Within scalar-relativistic ωB97M-V, a pair of neutral Mo and W atoms in vacuum (lowest state found, impact parameter b = 0, vs. Ecm) (remark: not checked against measurements) is found to have a r_min at 300 eV of 0.936 Å, a r_min at 1000 eV of 0.710 Å and a r_min at 3000 eV of 0.523 Å. Within scalar-relativistic LDA, a pair of neutral C and Bi atoms in vacuum (lowest state found, impact parameter b = 0, vs. Ecm) (remark: not checked against measurements) is found to have a r_min at 300 eV of 0.682 Å, a r_min at 1000 eV of 0.4679 Å and a r_min at 3000 eV of 0.3092 Å. Within scalar-relativistic MP2, a pair of neutral Sc and Mn atoms in vacuum (lowest state found, impact parameter b = 0, vs. Ecm) (remark: not checked against measurements; far from CCSD(T), as second order isn't enough) is found to have a r_min at 10 eV of 1.232 Å and a r_min at 30 eV of 1.093 Å. a pair of neutral Ne and Cr atoms in vacuum (lowest state found, impact parameter b = 0, vs. Ecm) was studied in scalar-relativistic MP2 (remark: not checked against measurements), where its r_min at 1000 eV equals 0.4019 Å and its r_min at 3000 eV equals 0.2507 Å. an isolated pair of neutral Ag and W atoms (lowest electronic state found, head-on collision, by centre-of-mass energy) was studied in scalar-relativistic Hartree-Fock (remark: not checked against measurements; lacks spin-orbit coupling, which matters here), where its r_min at 1 eV equals 2.327 Å, its r_min at 3 eV equals 2.107 Å, its r_min at 10 eV equals 1.797 Å, its r_min at 30 eV equals 1.506 Å and its r_min at 100 eV equals 1.207 Å. a pair of neutral Ca and Ga atoms in vacuum (lowest state found, impact parameter b = 0, vs. Ecm) was studied in scalar-relativistic LDA (remark: not checked against measurements), where its r_min at 1 eV equals 2.062 Å, its r_min at 3 eV equals 1.873 Å, its r_min at 10 eV equals 1.572 Å, its r_min at 30 eV equals 1.282 Å, its r_min at 100 eV equals 0.989 Å and its r_min at 300 eV equals 0.734 Å. Within scalar-relativistic MP2, a pair of neutral Y and Tl atoms in vacuum (lowest state found, impact parameter b = 0, vs. Ecm) (remark: not checked against measurements; lacks spin-orbit coupling, which matters here) is found to have a r_min at 10 eV of 1.855 Å, a r_min at 30 eV of 1.565 Å and a r_min at 100 eV of 1.245 Å. a pair of neutral Ne and Pt atoms in vacuum (lowest state found, impact parameter b = 0, vs. Ecm) was studied in scalar-relativistic r2SCAN (remark: not checked against measurements), where its r_min at 300 eV equals 0.740 Å, its r_min at 1000 eV equals 0.524 Å and its r_min at 3000 eV equals 0.3585 Å. an isolated pair of neutral Ti and Ag atoms (lowest electronic state found, head-on collision, by centre-of-mass energy) was studied in scalar-relativistic MP2 (remark: not checked against measurements), where its r_min at 1 eV equals 1.966 Å, its r_min at 3 eV equals 1.818 Å, its r_min at 10 eV equals 1.563 Å, its r_min at 30 eV equals 1.319 Å, its r_min at 100 eV equals 1.048 Å and its r_min at 300 eV equals 0.816 Å. Within scalar-relativistic Hartree-Fock, a pair of neutral In and Pt atoms in vacuum (lowest state found, impact parameter b = 0, vs. Ecm) (remark: not checked against measurements) is found to have a r_min at 1000 eV of 0.754 Å and a r_min at 3000 eV of 0.555 Å. a pair of neutral B and Au atoms in vacuum (lowest state found, impact parameter b = 0, vs. Ecm) was studied in scalar-relativistic MP2 (remark: not checked against measurements), where its r_min at 1000 eV equals 0.4269 Å and its r_min at 3000 eV equals 0.2795 Å. a pair of neutral Be and Co atoms in vacuum (lowest state found, impact parameter b = 0, vs. Ecm) was studied in scalar-relativistic ωB97M-V (remark: not checked against measurements), where its r_min at 1 eV equals 1.490 Å, its r_min at 3 eV equals 1.320 Å, its r_min at 10 eV equals 1.094 Å, its r_min at 30 eV equals 0.870 Å, its r_min at 100 eV equals 0.652 Å and its r_min at 300 eV equals 0.4625 Å.